According to DFT-PBEsol, Al3 As3 Ga3 P2 Sb1 [P31m] has a formation energy of -0.35 eV per atom.